DFT results

With DD-RSH-CAM, we obtain for a carbon-for-zirconium substitution (CZr) in HZO (space group P2_1) (alloy with ordered site occupancies) a closest carbon–oxygen distance, charge state +1 of 1.26 Å, a C dopant offset from the lattice site at q = +1 of 1.29 Å, a closest carbon–oxygen distance, charge state 0 of 1.26 Å, a C dopant offset from the lattice site at q = 0 of 1.30 Å, a closest carbon–oxygen distance, charge state -2 of 1.29 Å and a C dopant offset from the lattice site at q = -2 of 1.65 Å. With DD-RSH-CAM, we obtain for a carbon-for-hafnium substitution (CHf) in m-hafnium oxide (remark: this charge state isn't settled) a closest carbon–oxygen distance, charge state +4 of 1.23 Å, a C dopant offset from the lattice site at q = +4 of 0.71 Å, a closest carbon–oxygen distance, charge state +3 of 1.26 Å, a C dopant offset from the lattice site at q = +3 of 1.37 Å, a closest carbon–oxygen distance, charge state +1 of 1.26 Å and a C dopant offset from the lattice site at q = +1 of 1.32 Å. With r²SCAN, we obtain for C incorporated on the Dy sublattice in dysprosium oxide (Dy2O3) (space group Ia-3) (24d site, 6-fold O coordination, mean distance 2.28 Å) a closest carbon–oxygen distance, charge state -3 of 1.49 Å and a C dopant offset from the lattice site at q = -3 of 2.24 Å. Calculations on a carbon-for-oxygen substitution (CO) in ferroelectric orthorhombic zirconia (at the 4a Wyckoff position with 3 Zr + 1 O neighbours, average distance 2.23 Å) with DD-RSH-CAM yield a closest carbon–oxygen distance, charge state +4 of 1.27 Å, a C dopant offset from the lattice site at q = +4 of 1.82 Å, a closest carbon–oxygen distance, charge state +3 of 1.36 Å, a C dopant offset from the lattice site at q = +3 of 1.61 Å, a closest carbon–oxygen distance, charge state +2 of 1.44 Å and a C dopant offset from the lattice site at q = +2 of 1.60 Å. Calculations on C on Y's site in cubic Y2O3 (space group Ia-3) (on the 24d site with 6 O neighbours at a mean 2.28 Å) with r²SCAN yield a closest carbon–oxygen distance, charge state -3 of 1.49 Å and a C dopant offset from the lattice site at q = -3 of 2.24 Å. Calculations on C on O's site in anatase TiO2 (space group I41/amd) with DD-RSH-CAM (remark: this charge state isn't settled) yield a closest carbon–oxygen distance, charge state +6 of 1.25 Å, a C dopant offset from the lattice site at q = +6 of 2.29 Å, a closest carbon–titanium distance, charge state -2 of 1.89 Å and a C dopant offset from the lattice site at q = -2 of 0.08 Å. With r²SCAN, we obtain for a carbon-for-oxygen substitution (CO) in cubic scandium oxide (space group Ia-3) (remark: this charge state isn't settled) a closest carbon–oxygen distance, charge state +1 of 1.42 Å and a C dopant offset from the lattice site at q = +1 of 0.78 Å. Calculations on interstitial carbon (C_i) in wurtzite zinc oxide (space group P6_3mc) with r²SCAN yield a closest carbon–oxygen distance, charge state +4 of 1.28 Å, a closest carbon–oxygen distance, charge state +2 of 1.28 Å and a closest carbon–oxygen distance, charge state +1 of 1.22 Å. Calculations on interstitial carbon (C_i) in ceria (CeO2) (space group Fm-3m) with DD-RSH-CAM (remark: this charge state isn't settled) yield a closest carbon–oxygen distance, charge state +4 of 1.26 Å, a closest carbon–oxygen distance, charge state +3 of 1.26 Å and a closest carbon–oxygen distance, charge state 0 of 1.31 Å. With r²SCAN, we obtain for interstitial carbon (C_i) in rhombohedral barium titanate (space group R3m) a closest carbon–oxygen distance, charge state +4 of 1.28 Å, a closest carbon–oxygen distance, charge state +2 of 1.28 Å, a closest carbon–oxygen distance, charge state -1 of 1.29 Å and a closest carbon–oxygen distance, charge state -2 of 1.33 Å. Calculations on a carbon-for-lead substitution (CPb) in PZT 50/50 (space group R3m) (at the 3a Wyckoff position with 9 O nearest neighbours, average distance 2.77 Å) with r²SCAN (remark: this charge state isn't settled) yield a closest carbon–oxygen distance, charge state -4 of 1.48 Å and a C dopant offset from the lattice site at q = -4 of 2.27 Å. Calculations on a carbon-for-oxygen substitution (CO) in α-quartz silica (space group P3_221) with DD-RSH-CAM (remark: this charge state isn't settled) yield a closest carbon–oxygen distance, charge state +4 of 1.09 Å, a C dopant offset from the lattice site at q = +4 of 0.83 Å, a closest carbon–oxygen distance, charge state +2 of 1.25 Å, a C dopant offset from the lattice site at q = +2 of 0.60 Å, a closest carbon–silicon distance, charge state 0 of 1.79 Å and a C dopant offset from the lattice site at q = 0 of 0.11 Å. With DD-RSH-CAM, we obtain for interstitial C in α-TeO2 (space group P41212) (remark: this charge state isn't settled) a closest carbon–oxygen distance, charge state +4 of 1.23 Å, a closest carbon–oxygen distance, charge state +2 of 1.25 Å, a closest carbon–oxygen distance, charge state 0 of 1.18 Å, a closest carbon–oxygen distance, charge state -1 of 1.26 Å and a closest carbon–oxygen distance, charge state -2 of 1.34 Å. Calculations on a carbon-for-aluminum substitution (CAl) in α-alumina with HSE06 (remark: this charge state isn't settled) yield a closest carbon–oxygen distance, charge state +1 of 1.30 Å, a C dopant offset from the lattice site at q = +1 of 0.83 Å, a closest carbon–oxygen distance, charge state 0 of 1.40 Å, a C dopant offset from the lattice site at q = 0 of 0.64 Å, a closest carbon–oxygen distance, charge state -2 of 1.17 Å and a C dopant offset from the lattice site at q = -2 of 1.72 Å. With DD-RSH-CAM, we obtain for a carbon-for-magnesium substitution (CMg) in periclase (magnesium oxide) a closest carbon–oxygen distance, charge state +2 of 1.27 Å, a C dopant offset from the lattice site at q = +2 of 0.99 Å, a closest carbon–oxygen distance, charge state +1 of 1.38 Å, a C dopant offset from the lattice site at q = +1 of 0.76 Å, a closest carbon–oxygen distance, charge state 0 of 1.19 Å and a C dopant offset from the lattice site at q = 0 of 0.49 Å. With HSE06, we obtain for a carbon-for-gallium substitution (CGa) in β-gallium oxide (Wyckoff letter i, multiplicity 4, bonded to 4 O, mean bond length 1.85 Å) a closest carbon–oxygen distance, charge state +1 of 1.27 Å and a C dopant offset from the lattice site at q = +1 of 0.55 Å.